Relaxed structures from a DFT study of interstitial H at the (-111) twin boundary in monoclinic HfO2

They can include metastable forms and reference structures, such as a clean host or a free molecule. Learned potentials proposed many of the starting structures, and made any amorphous part.

A periodic cell (HHf120O240, charge -1), relaxed in r2SCAN:
361
Lattice="10.2331 -6.5272 0 9.9524 6.5272 0 3.0351 1.2752 31.4417" pbc="T T T"
O 6.11 -0.46 0.093
O 12.839 -0.459 0.094
O 9.334 6.069 0.094
O 7.749 -3.898 0.322
O 4.245 2.63 0.321
O 10.972 2.629 0.322
O 4.002 -1.741 0.528
O 10.731 -1.742 0.526
O 17.459 -1.742 0.526
Hf 4.174 0.419 0.578
Hf 10.904 0.419 0.576
Hf 17.633 0.419 0.578
Hf 6.009 -2.548 0.791
Hf 12.738 -2.548 0.79
Hf 9.234 3.979 0.791
Hf 9.527 -3.241 1.19
Hf 6.022 3.287 1.189
Hf 12.75 3.287 1.191
O 11.447 -4.109 1.282
Hf 0.998 0.376 1.305
Hf 7.726 0.376 1.302
Hf 14.455 0.376 1.304
O 7.943 2.417 1.283
O 14.671 2.418 1.284
O 7.941 -1.784 1.635
O 14.67 -1.784 1.634
O 11.165 4.743 1.636
O 9.248 -5.259 1.886
O 5.742 1.268 1.882
O 12.471 1.268 1.883
O 2.959 0.461 2.201
O 9.689 0.459 2.199
O 16.418 0.461 2.202
O 5.736 -2.107 2.847
O 12.465 -2.106 2.844
O 8.96 4.423 2.846
O 9.687 -2.938 3.229
O 6.182 3.589 3.228
O 12.911 3.589 3.23
O 0.763 0.164 3.473
O 7.492 0.164 3.47
O 14.22 0.165 3.471
Hf 7.672 -2.024 3.762
Hf 14.402 -2.024 3.76
Hf 10.896 4.503 3.763
O 7.517 -4.063 3.886
O 4.01 2.464 3.882
O 10.74 2.463 3.881
Hf 9.465 -4.979 4.039
Hf 5.958 1.546 4.032
Hf 12.689 1.546 4.035
Hf 2.715 0.904 4.208
Hf 9.447 0.902 4.203
Hf 16.175 0.903 4.208
O 4.662 0.016 4.366
O 11.393 0.015 4.366
O 18.123 0.017 4.37
Hf 4.477 -2.015 4.462
Hf 11.206 -2.018 4.458
Hf 7.701 4.512 4.46
O 11.436 -4.207 4.77
O 7.934 2.32 4.765
O 14.665 2.32 4.768
O 9.215 -1.124 4.961
O 15.945 -1.123 4.959
O 12.439 5.403 4.963
O 6.4 -1.905 5.35
O 13.128 -1.909 5.346
O 9.624 4.616 5.349
O 9.259 -4.533 6.027
O 5.754 1.992 6.016
O 12.484 1.994 6.019
O 2.949 1.175 6.39
O 9.681 1.171 6.383
O 16.413 1.174 6.391
O 10.959 -2.244 6.603
O 7.455 4.286 6.604
O 14.184 4.281 6.606
Hf 11.19 -4.439 6.93
Hf 7.694 2.088 6.912
Hf 14.425 2.089 6.919
O 7.506 0.054 7.038
O 14.232 0.055 7.025
O 10.726 6.579 7.028
Hf 2.718 -0.837 7.174
Hf 9.453 -0.839 7.168
Hf 16.18 -0.834 7.175
Hf 6.207 -1.503 7.362
Hf 12.932 -1.497 7.355
Hf 9.429 5.025 7.364
O 8.154 -2.394 7.471
O 14.878 -2.392 7.469
O 11.377 4.131 7.473
Hf 4.455 2.103 7.604
Hf 11.187 2.097 7.605
Hf 17.921 2.1 7.62
O 4.699 -0.093 7.907
O 11.428 -0.091 7.908
O 18.161 -0.091 7.918
O 12.705 -3.511 8.121
O 9.203 3.005 8.113
O 15.935 3.009 8.124
O 9.903 -4.332 8.51
O 6.396 2.209 8.481
O 13.127 2.199 8.492
O 2.515 -0.422 9.163
O 9.264 -0.438 9.163
O 15.978 -0.424 9.155
O 6.449 -1.226 9.544
O 13.164 -1.212 9.538
O 9.675 5.294 9.54
O 4.22 1.874 9.738
O 10.951 1.869 9.744
O 17.677 1.869 9.758
Hf 4.435 -0.325 10.058
Hf 11.184 -0.329 10.073
Hf 17.924 -0.311 10.077
O 10.991 -2.362 10.166
O 7.495 4.178 10.159
O 14.224 4.172 10.151
Hf 12.933 -3.237 10.318
Hf 9.439 3.278 10.318
Hf 16.168 3.286 10.329
Hf 9.7 -3.922 10.546
Hf 6.193 2.647 10.478
Hf 12.924 2.634 10.494
O 11.662 -4.802 10.635
O 8.137 1.715 10.602
O 14.866 1.731 10.614
Hf 7.986 -0.323 10.755
Hf 14.695 -0.303 10.754
Hf 11.178 6.224 10.783
O 14.895 -2.495 11.031
O 11.404 4.031 11.04
O 8.174 -2.511 11.057
O 5.971 0.594 11.265
O 12.698 0.606 11.302
O 19.437 0.577 11.298
O 16.613 -0.195 11.628
O 3.19 -0.231 11.657
O 9.921 -0.22 11.666
O 12.697 -2.766 12.305
O 9.223 3.663 12.306
O 15.942 3.706 12.328
O 6.422 2.912 12.611
O 13.166 2.93 12.638
O 9.908 -3.62 12.668
O 7.717 -0.555 12.863
O 14.441 -0.546 12.881
O 10.957 5.976 12.896
Hf 7.96 -2.735 13.23
Hf 14.642 -2.718 13.201
O 4.224 1.771 13.212
O 10.958 1.779 13.226
Hf 11.188 3.816 13.195
Hf 6.138 0.884 13.3
O 17.684 1.754 13.295
Hf 12.875 0.927 13.398
Hf 19.597 0.85 13.562
Hf 2.926 0.22 13.712
Hf 9.655 0.225 13.722
Hf 16.38 0.187 13.677
O 18.284 -0.719 13.766
Hf 11.473 -2.747 13.935
Hf 7.967 3.758 13.908
O 4.936 -0.602 13.966
O 11.667 -0.581 13.995
Hf 14.727 3.771 13.952
O 11.51 -4.883 14.132
O 7.886 1.537 14.212
O 14.718 1.572 14.188
O 16.232 -1.916 14.425
O 9.553 -1.824 14.412
O 12.777 4.648 14.445
O 9.917 4.058 14.749
O 6.681 -2.481 14.797
O 13.404 -2.506 14.78
O 16.602 0.914 15.601
O 3.074 1.008 15.573
O 9.803 1.081 15.581
O 12.599 1.927 15.677
O 9.299 -4.257 15.764
O 5.799 2.079 15.833
O 11.433 -3.091 16.127
O 14.695 3.373 16.142
O 7.912 3.485 16.089
Hf 11.284 -5.309 16.295
O 8.012 -0.777 16.27
O 14.723 -0.85 16.268
Hf 14.634 1.22 16.394
Hf 7.865 1.302 16.416
Hf 16.11 -2.411 16.499
Hf 9.491 -2.251 16.585
Hf 12.758 4.196 16.596
Hf 9.523 4.946 16.606
O 11.426 5.685 16.555
Hf 6.198 -1.696 16.789
Hf 12.885 -1.715 16.79
O 4.252 -0.877 16.973
O 10.941 -0.823 16.99
Hf 11.149 1.238 17.042
Hf 17.912 1.324 17.038
Hf 4.342 1.179 17.086
O 17.578 -0.843 17.16
O 10.887 3.366 17.321
O 14.325 -3.15 17.381
O 17.584 3.424 17.392
O 6.316 0.356 17.622
O 13.068 0.358 17.623
O 19.764 0.437 17.664
O 12.61 -5.238 18.001
H 17.671 -1.249 18.039
O 9.097 1.374 18.005
O 15.845 1.385 17.994
O 6.334 3.704 18.532
O 9.825 -2.83 18.567
O 13.06 3.671 18.57
O 12.627 -1.998 18.932
O 15.854 4.528 18.946
O 9.107 4.555 18.901
O 4.599 1.45 19.249
O 11.321 1.439 19.221
O 18.04 1.464 19.245
Hf 7.869 -2.89 19.522
Hf 14.603 -2.894 19.504
Hf 11.08 3.64 19.458
O 8.079 -0.842 19.572
O 14.81 -0.846 19.572
O 11.285 5.668 19.636
Hf 6.105 0.034 19.747
Hf 12.838 0.039 19.742
Hf 19.573 0.039 19.749
Hf 2.604 0.721 19.919
Hf 9.352 0.715 19.931
Hf 16.072 0.731 19.932
O 7.39 1.581 20.147
O 14.121 1.582 20.146
Hf 11.104 -2.905 20.162
O 20.849 1.592 20.167
Hf 7.616 3.607 20.162
Hf 14.322 3.623 20.173
O 10.869 -0.723 20.484
O 17.59 -0.725 20.461
O 14.085 5.801 20.484
O 13.09 -3.785 20.718
O 9.583 2.74 20.702
O 16.303 2.74 20.732
O 9.165 -2.958 21.087
O 15.904 -2.974 21.067
O 12.376 3.538 21.064
O 6.318 -0.445 21.743
O 13.05 -0.441 21.741
O 19.764 -0.425 21.758
O 9.118 0.411 22.115
O 15.85 0.41 22.117
O 12.345 6.941 22.14
O 11.341 -2.692 22.333
O 7.841 3.836 22.32
O 14.556 3.837 22.333
Hf 11.102 -0.506 22.627
Hf 17.831 -0.5 22.624
Hf 14.319 6.027 22.627
O 4.572 1.54 22.72
O 11.292 1.534 22.724
O 18.02 1.541 22.725
Hf 12.845 -4.1 22.891
Hf 9.344 2.427 22.891
Hf 16.066 2.43 22.897
Hf 12.588 3.084 23.046
Hf 9.369 -3.445 23.065
Hf 5.867 3.082 23.054
O 14.148 -2.554 23.24
O 10.636 3.975 23.242
Hf 7.605 -0.511 23.322
Hf 14.337 -0.512 23.321
O 17.363 3.975 23.255
Hf 10.829 6.019 23.325
O 7.374 1.679 23.631
O 14.1 1.677 23.63
O 20.827 1.679 23.638
O 9.593 -1.429 23.847
O 16.325 -1.432 23.845
O 12.816 5.092 23.848
O 5.659 -0.565 24.221
O 12.391 -0.572 24.22
O 19.11 -0.567 24.226
O 13.05 -4.575 24.888
O 16.273 1.946 24.89
O 9.545 1.951 24.886
O 5.629 2.769 25.245
O 12.355 2.768 25.246
O 19.084 2.772 25.25
O 7.846 -0.293 25.478
O 14.575 -0.295 25.477
O 11.069 6.233 25.479
O 11.325 -2.601 25.812
Hf 7.606 1.889 25.793
Hf 14.333 1.888 25.792
Hf 21.064 1.889 25.795
O 7.822 3.925 25.813
O 14.551 3.925 25.811
Hf 9.365 -1.735 26.012
Hf 16.095 -1.736 26.009
Hf 12.589 4.789 26.007
Hf 5.875 -1.054 26.201
Hf 12.605 -1.054 26.201
Hf 19.332 -1.053 26.203
O 10.635 -0.176 26.394
O 17.361 -0.177 26.4
Hf 4.112 1.871 26.449
Hf 10.84 1.872 26.449
O 13.857 6.35 26.394
Hf 17.567 1.871 26.452
O 14.121 -2.468 26.724
O 10.615 4.059 26.724
O 17.343 4.06 26.725
O 6.085 0.974 27.028
O 12.814 0.973 27.027
O 19.542 0.975 27.029
O 12.384 -4.701 27.407
O 8.879 1.826 27.406
O 15.606 1.827 27.407
O 9.613 -2.408 27.949
O 16.342 -2.409 27.948
O 12.838 4.118 27.948
O 12.393 -1.376 28.345
O 8.889 5.151 28.347
O 15.616 5.152 28.345
O 4.352 2.078 28.585
O 11.081 2.078 28.584
O 17.809 2.079 28.587
Hf 14.306 -2.266 28.883
Hf 10.802 4.261 28.883
Hf 17.529 4.262 28.884
O 7.783 -0.198 28.973
O 14.512 -0.199 28.972
O 11.008 6.329 28.973
Hf 5.792 0.663 29.165
Hf 12.521 0.663 29.165
Hf 19.25 0.663 29.166
Hf 9.22 1.256 29.377
Hf 15.948 1.255 29.377
Hf 22.677 1.255 29.378
Hf 10.842 -2.311 29.544
Hf 17.571 -2.311 29.544
Hf 14.066 4.216 29.543
O 10.69 -0.237 29.693
O 17.418 -0.238 29.694
O 13.913 6.29 29.694
O 7.265 2.058 29.83
O 13.994 2.058 29.83
O 20.722 2.058 29.83
O 12.869 -3.115 30.145
O 9.365 3.411 30.144
O 16.092 3.414 30.146
O 8.896 -2.109 30.37
O 15.624 -2.11 30.369
O 12.12 4.418 30.37
O 5.302 1.44 31.176
O 12.03 1.44 31.175
O 18.76 1.44 31.177

A periodic cell (HHf120O240, charge -1), relaxed in r2SCAN:
361
Lattice="10.2331 -6.5272 0 9.9524 6.5272 0 3.0351 1.2752 31.4417" pbc="T T T"
O 6.109 -0.465 0.093
O 12.874 -0.452 0.085
O 9.355 6.076 0.06
O 4.264 2.622 0.322
O 10.98 2.632 0.309
O 7.655 -3.944 0.379
O 17.474 -1.755 0.491
O 3.999 -1.749 0.522
O 10.791 -1.702 0.626
Hf 4.19 0.415 0.577
Hf 10.921 0.403 0.586
Hf 17.652 0.417 0.584
Hf 6.012 -2.557 0.804
Hf 12.756 -2.545 0.821
Hf 9.246 3.965 0.783
Hf 9.548 -3.27 1.061
Hf 6.036 3.285 1.192
Hf 12.754 3.284 1.19
O 11.486 -4.118 1.311
Hf 1.015 0.373 1.304
Hf 7.738 0.365 1.296
Hf 14.471 0.372 1.297
O 7.956 2.413 1.274
O 14.673 2.409 1.286
O 7.963 -1.792 1.602
O 14.69 -1.787 1.633
O 11.172 4.738 1.632
O 9.271 -5.263 1.856
O 5.759 1.265 1.882
O 12.478 1.263 1.884
O 2.981 0.438 2.2
O 16.429 0.427 2.199
O 9.694 0.481 2.196
O 5.756 -2.105 2.838
O 8.97 4.422 2.834
O 12.5 -2.101 2.863
O 9.704 -2.943 3.214
O 6.201 3.589 3.227
O 12.925 3.588 3.225
O 0.777 0.163 3.466
O 7.506 0.155 3.46
O 14.235 0.163 3.466
Hf 7.714 -2.035 3.731
Hf 14.419 -2.026 3.769
Hf 10.911 4.504 3.757
O 7.522 -4.068 3.863
O 4.032 2.458 3.871
O 10.755 2.467 3.884
Hf 9.482 -4.962 4.003
Hf 5.98 1.541 4.029
Hf 12.702 1.544 4.032
Hf 2.738 0.9 4.194
Hf 9.46 0.903 4.199
Hf 16.189 0.901 4.199
O 18.136 0.021 4.349
Hf 11.209 -2.022 4.443
O 4.685 0.012 4.369
O 11.406 0.014 4.361
Hf 4.502 -2.021 4.451
Hf 7.716 4.52 4.454
O 11.462 -4.208 4.753
O 7.95 2.317 4.761
O 14.673 2.317 4.765
O 9.229 -1.121 4.953
O 15.961 -1.122 4.965
O 12.456 5.402 4.955
O 6.427 -1.92 5.333
O 9.637 4.622 5.341
O 13.146 -1.918 5.352
O 9.274 -4.531 5.995
O 5.771 2 6.013
O 12.497 1.99 6.022
O 2.97 1.171 6.374
O 9.699 1.177 6.386
O 16.42 1.175 6.381
O 10.971 -2.242 6.593
O 7.471 4.282 6.6
O 14.201 4.284 6.593
Hf 11.222 -4.439 6.886
Hf 7.711 2.092 6.911
Hf 14.427 2.087 6.92
O 7.518 0.057 7.014
O 14.246 0.053 7.027
O 10.747 6.582 7.028
Hf 2.741 -0.84 7.154
Hf 9.469 -0.834 7.16
Hf 16.189 -0.837 7.17
Hf 6.224 -1.497 7.336
Hf 12.946 -1.502 7.354
Hf 9.445 5.027 7.353
O 8.168 -2.39 7.468
O 14.898 -2.394 7.476
O 11.391 4.134 7.459
Hf 4.475 2.099 7.597
Hf 11.205 2.102 7.611
Hf 17.927 2.102 7.58
O 4.715 -0.091 7.9
O 11.448 -0.091 7.911
O 18.168 -0.092 7.899
O 12.722 -3.521 8.103
O 9.22 3.012 8.119
O 15.943 3.018 8.109
O 9.919 -4.328 8.451
O 6.414 2.199 8.486
O 13.139 2.205 8.503
O 9.265 -0.413 9.143
O 2.554 -0.449 9.155
O 15.984 -0.42 9.162
O 6.45 -1.211 9.534
O 13.192 -1.228 9.538
O 9.688 5.301 9.534
O 4.237 1.875 9.738
O 10.959 1.87 9.75
O 17.696 1.873 9.721
O 11.016 -2.349 10.138
Hf 4.469 -0.33 10.06
Hf 11.211 -0.308 10.07
Hf 17.899 -0.319 10.05
O 7.505 4.179 10.142
O 14.231 4.168 10.173
Hf 12.962 -3.24 10.311
Hf 9.452 3.292 10.32
Hf 16.165 3.289 10.299
Hf 9.738 -3.9 10.425
Hf 12.932 2.602 10.534
Hf 6.202 2.651 10.484
O 11.663 -4.818 10.574
O 8.146 1.739 10.611
O 14.894 1.729 10.617
Hf 7.987 -0.287 10.733
Hf 11.232 6.196 10.744
Hf 14.693 -0.296 10.783
O 8.205 -2.5 10.984
O 14.913 -2.486 11.039
O 11.407 4.014 11.05
O 19.448 0.591 11.248
O 5.983 0.612 11.285
O 12.72 0.586 11.293
O 9.897 -0.199 11.622
O 3.21 -0.215 11.664
O 16.659 -0.209 11.657
O 12.732 -2.866 12.303
O 9.214 3.708 12.32
O 15.97 3.731 12.303
O 9.957 -3.623 12.57
O 6.429 2.943 12.623
O 13.151 2.928 12.665
O 7.727 -0.567 12.865
O 14.471 -0.537 12.897
O 10.954 5.969 12.851
Hf 8.038 -2.754 13.068
Hf 14.688 -2.7 13.204
O 4.236 1.778 13.242
O 17.712 1.778 13.222
Hf 11.174 3.791 13.229
Hf 6.144 0.924 13.349
Hf 19.615 0.865 13.281
O 10.969 1.756 13.279
Hf 12.882 0.861 13.582
Hf 2.927 0.228 13.733
Hf 9.658 0.193 13.684
Hf 16.391 0.225 13.723
O 11.562 -0.704 13.787
Hf 11.489 -2.763 13.921
Hf 14.675 3.787 13.9
O 4.97 -0.599 13.996
O 18.401 -0.599 13.954
Hf 7.992 3.775 13.95
O 14.758 1.668 14.127
O 11.392 -4.996 14.203
O 7.939 1.578 14.164
O 9.507 -1.928 14.406
O 16.281 -1.864 14.442
O 12.78 4.706 14.404
O 13.416 -2.445 14.749
O 6.784 -2.481 14.754
O 9.9 4.05 14.784
H 7.268 -1.637 14.995
O 9.809 0.998 15.567
O 16.547 1.033 15.576
O 3.076 1.067 15.588
O 5.855 1.98 15.748
O 12.534 2.25 15.766
O 19.292 2.109 15.897
O 11.448 -3.083 16.088
O 7.959 3.39 16.133
O 14.686 3.487 16.08
O 7.895 -0.827 16.159
Hf 14.515 1.218 16.308
O 11.228 5.737 16.264
Hf 11.353 -5.235 16.429
Hf 7.869 1.258 16.387
Hf 9.512 -2.315 16.59
Hf 16.235 -2.312 16.61
Hf 12.949 -1.551 16.639
O 14.916 -0.828 16.565
Hf 12.69 4.258 16.587
Hf 9.412 4.828 16.8
Hf 6.094 -1.698 16.95
O 17.706 -0.855 16.972
O 10.927 -0.839 16.986
Hf 11.162 1.229 17.031
O 4.168 -0.82 17.053
Hf 17.82 1.216 17.094
Hf 4.397 1.258 17.071
O 14.364 -3.151 17.348
O 10.841 3.412 17.389
O 17.57 3.443 17.409
O 19.777 0.343 17.641
O 6.316 0.351 17.659
O 13.058 0.457 17.683
O 12.584 -5.15 18.02
O 9.097 1.325 17.985
O 15.837 1.334 18.007
O 9.839 -2.854 18.565
O 6.328 3.675 18.577
O 13.046 3.685 18.567
O 12.634 -1.972 18.941
O 9.117 4.521 18.951
O 15.825 4.533 18.981
O 4.578 1.445 19.247
O 11.291 1.448 19.236
O 18.054 1.452 19.259
Hf 7.88 -2.906 19.53
Hf 14.572 -2.878 19.47
Hf 11.079 3.621 19.509
O 8.059 -0.852 19.576
O 14.796 -0.851 19.641
O 11.295 5.675 19.587
Hf 12.823 0.025 19.742
Hf 19.562 0.036 19.76
Hf 6.095 0.061 19.788
Hf 2.607 0.714 19.947
Hf 9.34 0.711 19.932
Hf 16.051 0.722 19.921
Hf 11.126 -2.898 20.156
O 7.386 1.584 20.163
O 14.11 1.584 20.181
O 20.841 1.583 20.169
Hf 7.585 3.629 20.181
Hf 14.297 3.605 20.19
O 10.852 -0.726 20.49
O 17.587 -0.723 20.494
O 14.079 5.807 20.51
O 13.08 -3.791 20.723
O 9.568 2.729 20.731
O 16.303 2.742 20.734
O 9.174 -2.961 21.086
O 15.877 -2.983 21.079
O 12.371 3.554 21.092
O 6.311 -0.442 21.768
O 13.03 -0.428 21.764
O 19.767 -0.448 21.759
O 9.107 0.405 22.128
O 15.847 0.412 22.149
O 12.332 6.934 22.135
O 11.339 -2.689 22.34
O 7.824 3.837 22.343
O 14.549 3.833 22.35
Hf 11.094 -0.504 22.635
Hf 17.814 -0.5 22.636
Hf 14.31 6.022 22.645
O 4.556 1.534 22.731
O 11.281 1.538 22.736
O 18.024 1.54 22.73
Hf 12.837 -4.099 22.898
Hf 9.326 2.425 22.897
Hf 16.063 2.425 22.899
Hf 9.366 -3.444 23.062
Hf 5.849 3.085 23.055
Hf 12.58 3.076 23.073
O 14.132 -2.555 23.26
Hf 7.601 -0.511 23.342
Hf 14.325 -0.51 23.327
O 10.625 3.969 23.265
O 17.36 3.973 23.258
Hf 10.818 6.011 23.334
O 7.359 1.677 23.643
O 14.092 1.676 23.648
O 20.825 1.676 23.643
O 9.583 -1.431 23.861
O 16.315 -1.438 23.861
O 12.806 5.093 23.864
O 5.647 -0.562 24.242
O 12.377 -0.562 24.233
O 19.105 -0.566 24.238
O 13.048 -4.584 24.901
O 9.528 1.941 24.893
O 16.267 1.94 24.896
O 5.615 2.768 25.262
O 12.349 2.763 25.256
O 19.077 2.762 25.256
O 7.83 -0.29 25.502
O 14.568 -0.3 25.49
O 11.061 6.228 25.492
O 11.317 -2.609 25.806
Hf 7.588 1.889 25.801
Hf 14.328 1.883 25.801
Hf 21.052 1.885 25.795
O 7.812 3.922 25.83
O 14.544 3.926 25.815
Hf 9.358 -1.741 26.017
Hf 16.082 -1.741 26.022
Hf 12.579 4.787 26.019
Hf 5.858 -1.053 26.216
Hf 12.598 -1.067 26.206
Hf 19.325 -1.059 26.212
O 10.624 -0.184 26.402
O 17.355 -0.183 26.416
Hf 10.829 1.857 26.442
O 13.838 6.351 26.438
Hf 4.091 1.889 26.474
Hf 17.562 1.865 26.451
O 14.114 -2.472 26.749
O 10.606 4.045 26.726
O 17.334 4.054 26.725
O 12.809 0.962 27.033
O 19.538 0.968 27.039
O 6.054 0.994 27.062
O 12.367 -4.7 27.414
O 8.87 1.825 27.411
O 15.605 1.83 27.415
O 12.837 4.082 27.947
O 9.608 -2.409 27.954
O 16.322 -2.413 27.97
O 12.37 -1.402 28.324
O 8.889 5.138 28.366
O 15.612 5.141 28.352
O 11.075 2.058 28.581
O 17.819 2.073 28.589
O 4.277 2.093 28.661
Hf 14.287 -2.241 28.931
Hf 10.791 4.202 28.88
Hf 17.524 4.258 28.875
O 11.009 6.278 28.899
O 7.764 -0.198 28.971
O 14.507 -0.202 28.971
Hf 12.517 0.646 29.162
Hf 5.785 0.662 29.178
Hf 19.249 0.662 29.17
Hf 22.647 1.095 29.333
Hf 9.207 1.247 29.375
Hf 15.959 1.254 29.381
Hf 17.564 -2.317 29.549
Hf 14.072 4.175 29.538
Hf 10.815 -2.288 29.581
O 10.682 -0.235 29.699
O 17.43 -0.233 29.684
O 13.921 6.247 29.702
O 13.996 2.038 29.832
O 7.257 2.056 29.827
O 20.819 2.061 29.831
O 9.365 3.374 30.142
O 16.096 3.388 30.133
O 12.845 -2.68 30.433
O 8.88 -2.093 30.363
O 15.636 -2.088 30.389
O 12.115 4.409 30.357
O 5.312 1.431 31.177
O 12.046 1.415 31.172
O 18.789 1.452 31.156
